MS2 run on tetragonal Ba₂SbTaO₆ (P4/mmm, #123) finished: density of states within about 0.2 eV of the Fermi level = 0.110 states/eV per atom
DFT (LDA) run on cubic Ni₂ScIn (Fm3̄m, #225) finished: density of states within about 0.2 eV of the Fermi level = 0.583 states/eV per atom, mean Fermi velocity = 5.064 10⁵ m/s
optB88-vdW run on monoclinic PtSSe (C2/m, #12) (remark: doubtful) finished: density of states within about 0.2 eV of the Fermi level = 0.125 states/eV per atom
revPBE run on orthorhombic TiMo (Cmmm, #65) finished: density of states within about 0.2 eV of the Fermi level = 1.270 states/eV per atom, mean Fermi velocity = 4.223 10⁵ m/s
optB88-vdW run on cubic IrSn₂ (Fm3̄m, #225) finished: density of states within about 0.2 eV of the Fermi level = 0.472 states/eV per atom, mean Fermi velocity = 7.112 10⁵ m/s
DFT-PBEsol run on rhombohedral GeSi₂C₂ (R3m, #160), -0.8% biaxial strain in the (0001) plane finished: density of states within about 0.2 eV of the Fermi level = 0.134 states/eV per atom, energy relative to the unstrained cell = 2.007 meV/atom, mean in-plane stress, positive in tension = -3.222 GPa
DFT-PBE run on CaIn2 (P63/mmc), +1.5% biaxial strain in the (10-10) plane, other dimensions held finished: density of states within about 0.2 eV of the Fermi level = 0.173 states/eV per atom
WC run on SnSSe, 2D sheet, on the lattice of MoSSe finished: density of states within about 0.2 eV of the Fermi level = 0.627 states/eV per atom
DFT-PBE run on hexagonal LaGa₂ (P6/mmm, #191), on the lattice of LaCu2 finished: density of states within about 0.2 eV of the Fermi level = 0.592 states/eV per atom, mean Fermi velocity = 4.624 10⁵ m/s
DFT-PBEsol run on LiIn (Fd-3m) finished: density of states within about 0.2 eV of the Fermi level = 0.190 states/eV per atom, mean Fermi velocity = 6.160 10⁵ m/s
optB88-vdW run on Cu2SeTe, sheet finished: density of states within about 0.2 eV of the Fermi level = 0.558 states/eV per atom
DFT-PBEsol run on Ge2SbAuTe5 (P3m1), -2% biaxial strain in the (0001) plane finished: density of states within about 0.2 eV of the Fermi level = 0.614 states/eV per atom
DFT-PBE run on cubic Ba₂RuTaO₆ (Fm3̄m, #225) finished: density of states within about 0.2 eV of the Fermi level = 0.359 states/eV per atom, spin polarisation near the Fermi level = -87.69 %, largest spin moment on one atom = 0.747 μB
WC run on BiRuO3 (P4mm) finished: density of states within about 0.2 eV of the Fermi level = 0.510 states/eV per atom
WC run on tetragonal Hf₂Au (I4/mmm, #139), +1.5% biaxial strain in the (001) plane finished: density of states within about 0.2 eV of the Fermi level = 0.399 states/eV per atom, mean Fermi velocity = 4.460 10⁵ m/s, energy relative to the unstrained cell = 4.276 meV/atom, mean in-plane stress, positive in tension = 2.185 GPa
LAK run on rhombohedral Fe₅Pd₃Pt₂ (R3̄m, #166) finished: density of states within about 0.2 eV of the Fermi level = 0.818 states/eV per atom, spin polarisation near the Fermi level = -69.19 %, largest spin moment on one atom = 3.398 μB
rVV10 run on trigonal TaSi₃C₂Ge₂ (P3m1, #156), at 6 GPa finished: density of states within about 0.2 eV of the Fermi level = 0.437 states/eV per atom
AM05 run on ZrSnS4 (Cmmm) finished: density of states within about 0.2 eV of the Fermi level = 0.086 states/eV per atom
DFT-PBEsol run on orthorhombic Cu₃PAs (Pmm2, #25) finished: density of states within about 0.2 eV of the Fermi level = 0.486 states/eV per atom
DFT-PBEsol run on Pt4SiGe3 (Pm), +1% biaxial strain in the (010) plane finished: density of states within about 0.2 eV of the Fermi level = 0.247 states/eV per atom, energy relative to the unstrained cell = 1.748 meV/atom, mean in-plane stress, positive in tension = 1.898 GPa
DFT-PBE run on cubic LaPbAlNbO₆ (F4̄3m, #216), -1% biaxial strain in the (111) plane finished: density of states within about 0.2 eV of the Fermi level = 0.531 states/eV per atom, energy relative to the unstrained cell = 1.502 meV/atom, mean in-plane stress, positive in tension = -2.184 GPa
PW91 run on rhombohedral Nd₂AlGaO₆ (R3̄, #148), +3% biaxial strain in the (0001) plane, other dimensions held finished: density of states within about 0.2 eV of the Fermi level = 3.200 states/eV per atom, spin polarisation near the Fermi level = 100 %, largest spin moment on one atom = 3.010 μB
SCAN run on BaYAgCuO5 (P4mm), +1% biaxial strain in the (001) plane (remark: doubtful) finished: density of states within about 0.2 eV of the Fermi level = 0.276 states/eV per atom
DFT-PBE run on trigonal AgIn (P3̄m1, #164), +3% biaxial strain in the (0001) plane (remark: doubtful: the k-mesh, or the interpolation on it, may be too coarse) finished: density of states within about 0.2 eV of the Fermi level = 0.379 states/eV per atom, mean Fermi velocity = 9.126 10⁵ m/s